Compound, Symmetry, System, Functional, Remark, Electron affinity [eV]
Bi2In2Sb2Te9, -, sheet, HSE06, -, 4.66
monoclinic Sn3GeSi2, "Cm, no. 8", "(010) surface plane, H-passivated thin film, t = 4.2 Å", HISS, doubtful: this k-mesh is coarse for a metal, 2.74
Rb2AgVSe4, Fddd, "(100) surface, 5.9 Å film", HSE06, -, 3.19
hexagonal GOS, "P-3m1, no. 164", "(11-20) surface plane, 7.6 Å thick film", GGA-PBEsol, -, 2.44